DFT results

Formula & Symmetry & Case & Method & Remark & Result \\
\hline
CaZrAsPO8 & Cm & - & DFT-HSE06 & - & effective mass of electrons 1.18 m_0 \\
trigonal Hf$_4$TaSe$_5$Te$_5$ & #156 & Bi-for-Hf substitution ($\mathrm{Bi_{Hf}}$) (site 4 of 4), substituted fraction x = 1/12 & HSE06+D3(BJ) & - & density of states within about 0.4 eV of the Fermi energy 0.228 states/eV per atom \\
tetragonal Ca$_2$ZnSn & #123 & - & vdW-DF2 & - & density of states within about 0.4 eV of the Fermi energy 0.431 states/eV per atom \\
V$_2$GaC MAX phase & - & Sb-for-Ga substitution ($\mathrm{Sb_{Ga}}$), substituted fraction x = 1/8 & DFT-r2SCAN & - & substitutional energy 0.94 eV \\
(110) tetragonal Zr$_3$Ag$_5$ surface & #123 & 9.4 Å thick film & DFT-PBEsol & - & density of states within about 0.2 eV of the Fermi energy 0.680 states/eV per atom \\
orthorhombic ordered In$_{0.375}$Ga$_{0.625}$As & #42 & neutral Ga-on-In antisite defect ($\mathrm{Ga_{In}}$) (site 2 of 2), vs. pure elements, 32 atoms/cell & r2SCAN+D3(BJ)-ATM+SOC & doubtful: it includes the strain energy of another functional's geometry & defect formation energy -0.08 eV \\
B2 PdIn & - & - & MS0 & - & density of states within about 0.4 eV of the Fermi energy 0.317 states/eV per atom \\
cubic HfAu$_2$Zn & #225 & - & DFT (LDA) & - & density of states within about 0.2 eV of the Fermi energy 0.385 states/eV per atom; mean carrier speed at the Fermi energy 7.414 10⁵ m/s \\
monoclinic MgRuO$_4$ & #13 & - & MACE-MPA-0 (machine-learned potential) & - & formation energy from the elements -1.57 eV/atom \\
VPO$_5$ & - & neutral vanadium-site vacancy ($\mathrm{v_{V}}$) in a sheet, 28-atom supercell & DFT-HSE06 & doubtful & electron affinity χ 7.16 eV \\
Cd2InSbO6 & R3 & Li substituting for Cd (3-fold site), 1 in 6 & DFT-HSE06 & - & computed largest energy gap near the Fermi level 2.397 eV; computed energy of the lowest unoccupied state relative to the highest occupied state 0.000 eV; total spin magnetic moment of the cell 1 μ_B; largest local magnetic moment (spin contribution) 0.172 μ_B \\
orthorhombic KSc$_2$F$_7$ & #65 & Ti-for-Sc substitution ($\mathrm{Ti_{Sc}}$), 25% Ti doping & DFT-HSE06 & - & computed largest energy gap near the Fermi level 4.184 eV; computed energy of the lowest unoccupied state relative to the highest occupied state 3.299 eV; total spin magnetic moment of the cell 1 μ_B; largest local magnetic moment (spin contribution) 0.912 μ_B \\
monoclinic ordered Cs$_{0.5}$Rb$_{0.5}$NaCuP & #6 & - & DFT-r2SCAN & - & modulus of rigidity (Hill average) 10.52 GPa; Hill Young's modulus E$_H$ 27.04 GPa; energy of mixing ΔE$_{mix}$ (reference states: CsNaCuP and RbNaCuP, both in space group P21/m) 5.013 meV/atom; Poisson's ratio (Hill) 0.285; polycrystalline P-wave velocity 3.193 km/s; v$_t$ (polycrystal) 1.752 km/s \\
SrRh2SiGe & P4/nmm & (110) surface, 6.3 Å film & DFT-r2SCAN & - & surface energy γ 1.15 J/m^2 \\
tetragonal Lu$_2$Au$_2$In & #127 & - & DFT-r2SCAN & - & density of states within about 0.4 eV of the Fermi energy 0.499 states/eV per atom \\
(101) tetragonal CeRuSiH surface & #129 & 10.7 Å thick film & DFT-PBEsol & - & density of states within about 0.2 eV of the Fermi energy 1.577 states/eV per atom; spin polarization near the Fermi level 49.66 %; largest local magnetic moment (spin contribution) 0.577 μ_B \\
(100) tetragonal CaAg$_2$Ge$_2$ surface & #139 & 4.3 Å thick film & PET-OMAD-S (machine-learned potential) & - & surface energy γ 0.94 J/m^2 \\
(001) orthorhombic YScIr surface & #62 & 8.6 Å thick film & vdW-DF3-opt2 & doubtful: it includes the strain energy of another functional's geometry & surface energy γ 1.27 J/m^2 \\
monoclinic CrFe$_2$PtPd$_2$ & #12 & - & PBEsol+DMFT & - & largest lasting magnetic moment of any d shell in the paramagnetic regime 3.839 μ_B; largest unscreened (instantaneous) d-shell local moment 4.018 μ_B \\
rhombohedral Na$_3$TeF & #166 & As-for-Te substitution ($\mathrm{As_{Te}}$), substituted fraction x = 1/7 & SevenNet-0+D3(BJ) (machine-learned potential) & - & substitutional energy 1.74 eV \\
monoclinic Ti$_4$V$_2$PdAu & #6 & - & N12 & - & density of states within about 0.4 eV of the Fermi energy 1.132 states/eV per atom \\
In2Ga2P3As & Amm2 & neutral P-on-In antisite, 32-atom cell & TASK & doubtful & computed largest energy gap near the Fermi level 0.512 eV \\
(100) orthorhombic La$_2$OSe$_2$ surface & #36 & 6.2 Å thick film & DFT-HSE06 & - & computed band gap E$_g$ 2.52 eV \\
trigonal Hf$_3$S$_5$Te & #157 & neutral S-on-Te antisite defect ($\mathrm{S_{Te}}$), 54-atom supercell & r2SCAN+D3(BJ) & - & mean outward displacement of first-shell atoms from the defect site -0.070 Å; largest displacement magnitude among host-lattice atoms 0.070 Å \\